Computed values

DFT (LDA) predicts that In2GaAsSb2 (Pmn21) (ε_[100] = -1.2%, uniaxial) has an E_strain of 0.987 meV per atom and a tension-positive uniaxial stress of -0.903 GPa.